Formula & Symmetry & Case & Method & Theoretical bandgap [eV] & experiment \\
\hline
BaZnAgGe2 & I-4m2, tetragonal & - & DFT-HSE06 & 0.0 & - \\
AgInTe2 & P-4m2, tetragonal & - & EV93 & 0.3 & AgInTe2 (chalcopyrite, I-42d): band gap = 0.95 eV (thermal gap at 0 K) \\
Rb2SeCl4IBr & I4mm & +1.5% shear strain between [100] and [001] & DD-r2SCANH & 3.1 & - \\
K2TeBr4I2 & I4/m, tetragonal & +3% biaxial strain in the (001) plane & TPSSh & 2.4 & - \\
Y6MoO12 & R-3, rhombohedral & - & v2-sregTM & 2.4 & - \\
B2NP & Pmn21, orthorhombic & -2.25% uniaxial strain along [010], other dimensions held & DFT-HSE06 & 1.4 & - \\
GeSb2Se4 & R-3m, rhombohedral & - & DFT-HSE06 & 0.4 & - \\
HfPtSSe3 & P3m1, trigonal & +1.5% biaxial strain in the (0001) plane & HSE06+D3 & 0.9 & - \\
LaBi2As & C2/m, monoclinic & - & HISS & 0.0 & - \\
Na2PbGeSe4 & Cm, monoclinic & +1.5% biaxial strain in the (010) plane & LC-ωPBE & 6.7 & - \\
Na3Ag2AuF6 & C2/m, monoclinic & +0.8% biaxial strain in the (001) plane & DFT-HSE06 & 3.5 & - \\
CsLiSe & P42/mmc, tetragonal & - & mBEEF & 1.5 & - \\